First-principles data

When Ag substituting for Rh (site 2 of 3) in W4Rh5Zn (P4/mmm) (10% Ag) is calculated with OFR2, the density of states within about 0.4 eV of the Fermi energy is 0.570 states/eV per atom. When Bi_Ti (site 5 of 6) in Magnéli phase Ti6O11 (P-1, No. 2) (1 in 12) is calculated with r2SCAN+D3(BJ), the density of states within about 0.4 eV of the Fermi energy is 0.363 states/eV per atom, the spin polarization around the Fermi energy is 47.73 %, the net spin magnetisation per cell is 2.975 μB and the highest spin moment of any atom is 0.483 μB. We ran HSE06 on F_O (site 2 of 4) in WTi2IrO8 (Cmm2, No. 35) (12.5% F) (remark: doubtful: this method may have relaxed the cell to another structure than the given one) and found that its density of states within about 0.4 eV of the Fermi energy is 0.067 states/eV per atom. When Hf4NiGe (I422, No. 97) is calculated with r2SCAN, the density of states within about 0.4 eV of the Fermi energy is 0.999 states/eV per atom. We ran PBEsol on W_Sc (14-fold site) in Sc4PtCu2Ga (R-3m, No. 166) (1 in 16) and found that its density of states within about 0.4 eV of the Fermi energy is 0.699 states/eV per atom. When B_i^× in LaAu4Sb (F-43m, No. 216) (24-atom cell) is calculated with r2SCAN, the density of states within about 0.4 eV of the Fermi energy is 0.359 states/eV per atom. We ran MS-B86bl on Cd_Ga in rock-salt GaTe (1 in 16) and found that its density of states within about 0.4 eV of the Fermi energy is 0.371 states/eV per atom. We ran BLYP on La2Au4Ga3Sb (P-4m2, No. 115) and found that its density of states within about 0.4 eV of the Fermi energy is 0.504 states/eV per atom.